DFT results

Q: What does DFT (r2SCAN) give for InRuO4 (P2/c)?
A: The density is 6.65 g/cm³, the energy above competing phases is -2 meV/atom and the cohesive energy is 4.72 eV/atom.

Task: estimate the DFT (r2SCAN) result for CaZnSnN2 (R-3m).
Answer: density 5.66 g/cm³, energy above competing phases 140 meV/atom, cohesive energy 3.65 eV/atom and states at Fermi level 0.17 per eV per atom

Task: estimate the r2SCAN+rVV10 result for Si3BN5 (R-3).
Answer: density 3.04 g/cm³, energy above competing phases 39 meV/atom and cohesive energy 6.29 eV/atom

Q: What does r2SCAN+rVV10 give for Ge3O5 (P21/c)?
A: The density is 5.76 g/cm³, the energy above competing phases is 36 meV/atom and the cohesive energy is 5.05 eV/atom.

Task: estimate the DFT (r2SCAN) result for Mn3Al2Sn5Si4 (P4/mmm).
Answer: density 6.10 g/cm³, energy above competing phases 113 meV/atom, cohesive energy 3.78 eV/atom and states at Fermi level 0.35 per eV per atom

Q: What does DFT (r2SCAN) give for TaB6 (P3m1)?
A: The density is 6.81 g/cm³, the energy above competing phases is 208 meV/atom, the cohesive energy is 6.58 eV/atom and the states at Fermi level is 0.09 per eV per atom.

Task: estimate the r2SCAN+rVV10 result for MnHf3Te4 (P-3m1) (no spin).
Answer: density 8.50 g/cm³, cohesive energy 4.55 eV/atom and states at Fermi level 0.637 per eV per atom

Task: estimate the DFT (r2SCAN) result for Ga2RuO6 (P21/c).
Answer: density 5.77 g/cm³, energy above competing phases 58 meV/atom and cohesive energy 4.73 eV/atom

Q: What does r2SCAN+U give for Ca2NbVO6 (P21/c)?
A: The density is 4.57 g/cm³ and the energy above competing phases is -28 meV/atom.

Q: What does r2SCAN+rVV10 give for NbNF2 (Pbca)?
A: The density is 4.57 g/cm³, the energy above competing phases is 32 meV/atom and the cohesive energy is 5.78 eV/atom.

Q: What does r2SCAN+rVV10 give for SnGe2Sb (C2/m)?
A: The density is 6.22 g/cm³, the energy above competing phases is 41 meV/atom, the cohesive energy is 3.56 eV/atom and the states at Fermi level is 0.24 per eV per atom.

Q: What does r2SCAN+U give for TiNb2O5 (P-1)?
A: The density is 5.41 g/cm³ and the energy above competing phases is 34 meV/atom.

Task: estimate the r2SCAN+rVV10 result for PO2F (P21).
Answer: density 2.77 g/cm³, energy above competing phases 18 meV/atom and cohesive energy 4.89 eV/atom

Q: What does DFT (r2SCAN) give for KNaTiF6 (P312)?
A: The density is 2.52 g/cm³, the energy above competing phases is 17 meV/atom and the cohesive energy is 4.80 eV/atom.

Task: estimate the DFT (r2SCAN) result for Hf3N2 (I4/mmm).
Answer: density 13.52 g/cm³, cohesive energy 7.28 eV/atom and states at Fermi level 0.299 per eV per atom

Task: estimate the r2SCAN+rVV10 result for InSe (C2/m).
Answer: density 4.82 g/cm³, energy above competing phases 44 meV/atom and cohesive energy 3.28 eV/atom
In the lab, InSe (phase not stated) shows a density of 5.55 g/cm³.